Calculated properties

With DFT-PBEsol, we obtain for InCuAg (space group #107) a volume of 16.4 Å³ per atom.